Computed values

We ran HISS on MnV2ZrO6 (R3) and found that its calculated E_gap (HOMO-LUMO) is 3.571 eV and its maximum local spin moment is 4.374 Bohr magnetons.

When Co_{Sn} in Ruddlesden-Popper Ba2SnO4 (I4/mmm) (1/5 substitution) is calculated with hybrid DFT (HSE06), the calculated E_gap (HOMO-LUMO) is 1.854 eV, the M_tot per cell is 1 Bohr magnetons and the maximum local spin moment is 1.319 Bohr magnetons.

When As_{S} (next to 1 Th) in Cs2BaThS4 (P2/m) (x_As = 6.25%) is calculated with hybrid DFT (HSE06), the calculated E_gap (HOMO-LUMO) is 1.245 eV, the M_tot per cell is 1 Bohr magnetons and the maximum local spin moment is 0.596 Bohr magnetons.

When Ar_{i}× in zinc-blende GaSb (F-43m) (32 atoms/cell) is calculated with DFT-PBEsol, the calculated E_gap (HOMO-LUMO) is 0.000 eV.

When ordered Sn0.125Ge0.875 (P-4m2) is calculated with rev-vdW-DF2, the calculated E_gap (HOMO-LUMO) is 0.000 eV.

When Sc_{Ca} (next to 4 As and 6 Pt) in CaPtAs (Pmc21) (1/8 substitution) is calculated with MS1, the calculated E_gap (HOMO-LUMO) is 0.000 eV.

We ran CAM-B3LYP on V_{H}× in LiH2SeI (Pmma) (40 atoms/cell) and found that its calculated E_gap (HOMO-LUMO) is 4.270 eV, its M_tot per cell is 1 Bohr magnetons and its maximum local spin moment is 0.402 Bohr magnetons.

We ran DFT (r2SCAN) on Ge substituting for Sb (site 1 of 4) in In2Ga5P3Sb4 (R3m) (8.33% Ge) and found that its calculated E_gap (HOMO-LUMO) is 0.000 eV.